DFT results

With PBEsol on r2SCAN+rVV10 geometries, we obtain for a free-standing (211) film of 5 cation layers cut from antipolar orthorhombic (Pbca) ZrO2 (indexed on a 10.1 × 5.3 × 5.1 Å cell, with 4 × (O replaced by NH) on each face per 91 Å² cell) (remark: not checked against measurements; sensitive to the arrangement of H) a magnitude of the difference between its faces' vacuum levels of 0.00 eV. With r2SCAN on r2SCAN+rVV10 geometries, we obtain for a free-standing (001) film of 6 cation layers cut from tetragonal (P42/nmc) HfO2 (indexed on a 3.6 × 3.6 × 5.2 Å cell, with 1 HCl taken up on each face per 25 Å² cell) (remark: not checked against measurements; the film left that phase as it relaxed, and what it became depends on the search; sensitive to the arrangement of H) a magnitude of the difference between its faces' vacuum levels of 0.00 eV. Calculations on an antipolar Pbca Hf0.5Zr0.5O2 (011) slab in vacuum (8 cation layers) (indexed on a 10.0 × 5.2 × 5.1 Å cell, Hf and Zr in alternate planes, with 3 H2O taken up on each face per 73 Å² cell) with PBEsol on r2SCAN+rVV10 geometries (remark: not checked against measurements; sensitive to the arrangement of H) yield a magnitude of the difference between its faces' vacuum levels of 0.10 eV.